Simulation summary

AM05 run on orthorhombic chromium monoboride finished: density of states within about 0.2 eV of the Fermi level = 0.667 states/eV per atom, mean Fermi velocity = 3.406 10⁵ m/s
optB86b-vdW run on ordered PbSi₀.₂₅Ge₀.₇₅ (space group Pmm2) finished: density of states within about 0.2 eV of the Fermi level = 0.473 states/eV per atom
GAM run on In5As2Sb3 (space group Immm) finished: density of states within about 0.2 eV of the Fermi level = 0.649 states/eV per atom
HSE06 run on Sc3Rh2Pt (space group P4/mmm) (remark: doubtful) finished: density of states within about 0.2 eV of the Fermi level = 0.316 states/eV per atom
r²SCAN run on Fe₃Co₂Ni (space group P-3m1) finished: density of states within about 0.2 eV of the Fermi level = 1.152 states/eV per atom, spin polarisation near the Fermi level = -76.14 %, largest spin moment on one atom = 3.057 μB
AM05 run on V₆GeGa (space group Pm-3), at 6 GPa finished: density of states within about 0.2 eV of the Fermi level = 1.692 states/eV per atom, largest spin moment on one atom = 0.000 μB
HLE17 run on Ni₃Cu₂Ga (space group Cmmm) finished: density of states within about 0.2 eV of the Fermi level = 0.411 states/eV per atom
PBEsol run on Be4FePb (space group F-43m) finished: density of states within about 0.2 eV of the Fermi level = 0.189 states/eV per atom
LDA run on LaPd (space group Cmcm) finished: density of states within about 0.2 eV of the Fermi level = 0.769 states/eV per atom, mean Fermi velocity = 4.731 10⁵ m/s
r²SCAN run on TiRh3 (space group Pm-3m), +1.8% shear strain between [110] and [001] finished: density of states within about 0.2 eV of the Fermi level = 0.866 states/eV per atom, mean Fermi velocity = 4.228 10⁵ m/s, energy relative to the unstrained cell = 2.512 meV/atom, shear stress = 3.212 GPa
LDA run on zirconium monosulfide (ZrS) (space group P4/nmm), +2% uniaxial strain along [100], other dimensions held finished: density of states within about 0.2 eV of the Fermi level = 0.718 states/eV per atom, mean Fermi velocity = 4.578 10⁵ m/s
MGGAC run on YHfPt₆ (space group P4/mmm) finished: density of states within about 0.2 eV of the Fermi level = 0.403 states/eV per atom
PBEsol run on MnAu₆Ag₂ (space group C2/m) finished: density of states within about 0.2 eV of the Fermi level = 0.302 states/eV per atom, spin polarisation near the Fermi level = -4.92 %, largest spin moment on one atom = 4.073 μB
HSE06 run on Ti3Nb2VGeSi2 (space group Amm2) finished: density of states within about 0.2 eV of the Fermi level = 0.491 states/eV per atom
HSE06 run on ScPd₂Cd (space group Fm-3m) finished: density of states within about 0.2 eV of the Fermi level = 0.425 states/eV per atom, mean Fermi velocity = 8.451 10⁵ m/s
r²SCAN run on Al₄NAs₃ (space group Amm2), at 6 GPa finished: density of states within about 0.2 eV of the Fermi level = 0.080 states/eV per atom
r²SCAN+SOC run on ScZr₄TiSi₄ (space group P4/m) finished: density of states within about 0.2 eV of the Fermi level = 0.898 states/eV per atom
r²SCAN run on Fe3Cd2B2 (space group Cmmm) finished: density of states within about 0.2 eV of the Fermi level = 0.525 states/eV per atom, spin polarisation near the Fermi level = -35.73 %, largest spin moment on one atom = 2.986 μB
PBEsol run on FePdS2 (space group P-6m2), on the lattice of VPdS2 finished: density of states within about 0.2 eV of the Fermi level = 0.760 states/eV per atom, mean Fermi velocity = 2.911 10⁵ m/s, spin polarisation near the Fermi level = -0.98 %, shear modulus (Hill average) = 44.31 GPa, Young's modulus (Hill average) = 114.8 GPa, elastic constant C11 = 128.8 GPa
vdW-DF-cx run on Zr₃TaC₂N₂ (space group R-3m), +2% biaxial strain in the (0001) plane finished: density of states within about 0.2 eV of the Fermi level = 0.310 states/eV per atom
vdW-DF3-opt2 run on Ag₃Al₅ (space group Pmmm), on the lattice of Ag3Sn5 finished: density of states within about 0.2 eV of the Fermi level = 0.453 states/eV per atom
WC run on BaPtSi₃ (space group I4mm) finished: density of states within about 0.2 eV of the Fermi level = 0.334 states/eV per atom
BEEF-vdW run on VCuAl (space group P4/nmm), -0.5% biaxial strain in the (100) plane finished: density of states within about 0.2 eV of the Fermi level = 0.559 states/eV per atom, energy relative to the unstrained cell = 0.460 meV/atom, mean in-plane stress, positive in tension = -0.964 GPa
PBEsol run on PtV₂Ge₄ (space group R-3m), on the lattice of PtNi2Ge4 finished: density of states within about 0.2 eV of the Fermi level = 0.926 states/eV per atom, spin polarisation near the Fermi level = 27.15 %, largest spin moment on one atom = 1.435 μB